Computed values

RaGdFe2O5 (P4/mmm, no. 123) by r²SCAN+U -> Gd spin moment magnitude (with SOC) 6.87 Bohr magnetons, Fe spin moment magnitude (with SOC) 3.69 Bohr magnetons
Li4CrSbO6 (C2, no. 5) by r²SCAN+U -> Cr spin moment magnitude (with SOC) 2.44 Bohr magnetons
LaCoSn3 (Cmmm, no. 65) by DFT-r2SCAN -> Co spin moment magnitude (with SOC) 0.90 Bohr magnetons, net spin moment with SOC 0.87 μB per formula unit
CdNpI6 (P-31m, no. 162) by r²SCAN+rVV10 -> Np spin moment magnitude (with SOC) 3.00 Bohr magnetons
MgCoPt2 (P4/mmm, no. 123) by DFT-r2SCAN -> Co spin moment magnitude (with SOC) 2.22 Bohr magnetons, Pt spin moment magnitude (with SOC) 0.21 Bohr magnetons, net spin moment with SOC 2.49 μB per formula unit
VCr2Pt9 (P4/mmm, no. 123) by DFT-r2SCAN -> V spin moment magnitude (with SOC) 1.42 Bohr magnetons, Cr spin moment magnitude (with SOC) 3.15 Bohr magnetons, Pt spin moment magnitude (with SOC) 0.10 Bohr magnetons, net spin moment with SOC 7.09 μB per formula unit
Li3PaPu2S6 (C2/m, no. 12) by DFT-r2SCAN -> Pa spin moment magnitude (with SOC) 0.89 Bohr magnetons, Pu spin moment magnitude (with SOC) 4.75 Bohr magnetons, net spin moment with SOC 11.61 μB per formula unit
Ag3AmS3 (R-3, no. 148) by DFT-r2SCAN -> Am spin moment magnitude (with SOC) 5.76 Bohr magnetons, net spin moment with SOC 5.85 μB per formula unit
Tl3V2Br9 (P63/mmc, no. 194) by r²SCAN+U+rVV10 -> V spin moment magnitude (with SOC) 1.81 Bohr magnetons
Rb3Ce2BiSe6 (C2/m, no. 12) by r²SCAN+rVV10 -> Ce spin moment magnitude (with SOC) 1.01 Bohr magnetons
SrInPuCl6 (P-31c, no. 163) by r²SCAN+U -> Pu spin moment magnitude (with SOC) 4.56 Bohr magnetons, net spin moment with SOC 4.86 μB per formula unit
RbZnPuSe3 (Cmcm, no. 63) by r²SCAN+rVV10 -> Pu spin moment magnitude (with SOC) 4.66 Bohr magnetons, net spin moment with SOC 4.86 μB per formula unit